{"compound": "KMgNiO6I", "space_group": "#149", "system": "(11-20)-oriented surface, 5.2 Å film", "method": "r²SCAN", "average distance from each atom to its closest neighbor [Å]": 1.956, "separation of the film's two opposite outermost atomic planes [Å]": 3.778, "separation of the closest pair of atoms [Å]": 1.752}